Calculated properties

r²SCAN run on interstitial Sc in amorphous BN with sp²-hybridized bonding, for q = +2, averaged over cells with only the lowest-energy site of each counted (remark: this method missed its lab check; the glass is a bond-switching model; charge or spin leaves the guest in some cells; the guest binds to a flaw of the glass in some cells) finished: shortest interatomic distance from Sc = 2.15 Å